Calculated properties

- L12 YIn3, (111) surface, film thickness 7.9 Å: r²SCAN+rVV10 (remark: doubtful) N(E) within ~0.2 eV of EF 0.564 states/eV per atom
- WMoO4 in Cmmm, (100) surface, 3.5 Å film: PBEsol N(E) within ~0.2 eV of EF 0.802 states/eV per atom
- 6R-TaS2, ultrathin sheet, thickness of 4 layers: PBE+D3(BJ) N(E) within ~0.2 eV of EF 0.574 states/eV per atom
- monoclinic Cr3Se4, (110) surface, film thickness 10.5 Å: RPBE N(E) within ~0.2 eV of EF 0.344 states/eV per atom, DOS spin polarization near EF 100 %, largest on-site spin moment 3.482 Bohr magnetons
- TiPdSi2 in P21/m, (010) surface, 7.0 Å film: PBEsol N(E) within ~0.2 eV of EF 0.619 states/eV per atom
- Ti2Mo2CN in I-4m2, (100) surface, film thickness 8.4 Å: r²SCAN+rVV10 N(E) within ~0.2 eV of EF 0.669 states/eV per atom
- 3C-Ag, (001) surface, film thickness 10.1 Å: rev-vdW-DF2 N(E) within ~0.2 eV of EF 0.244 states/eV per atom
- NbW2Mo in Cmm2, (010) surface, 9.0 Å film: revPBE N(E) within ~0.2 eV of EF 0.759 states/eV per atom
- HfVS4 in P2/m, ultrathin sheet, 1 ML: PBE+D3(BJ) N(E) within ~0.2 eV of EF 0.462 states/eV per atom, DOS spin polarization near EF 90.96 %, largest on-site spin moment 1.031 Bohr magnetons
- L12 PdNi3 in Pm-3m, (111) surface, film thickness 6.3 Å: PBE N(E) within ~0.2 eV of EF 1.948 states/eV per atom, DOS spin polarization near EF -77.24 %, largest on-site spin moment 0.772 Bohr magnetons
- Ta2C, (10-10)-oriented film, roughly 8 Å in thickness, outermost Ta sites occupied by Nb: PBEsol N(E) within ~0.2 eV of EF 0.759 states/eV per atom
- S-phase MgCuAl2, (001) surface, film thickness 14.2 Å: LDA N(E) within ~0.2 eV of EF 0.360 states/eV per atom
- MnSb in P63/mmc, (11-20) surface, film thickness 8.0 Å: PBE N(E) within ~0.2 eV of EF 0.589 states/eV per atom, DOS spin polarization near EF 2.56 %, largest on-site spin moment 3.596 Bohr magnetons
- ordered W0.5Mo0.5, (100)-oriented film, roughly 8 angstroms thick: PBEsol N(E) within ~0.2 eV of EF 1.339 states/eV per atom
- ScNbS4 in P2/m: LDA N(E) within ~0.2 eV of EF 0.143 states/eV per atom
- TaC in F-43m: PBEsol N(E) within ~0.2 eV of EF 0.363 states/eV per atom, mean carrier speed at the Fermi energy 6.908 10⁵ m/s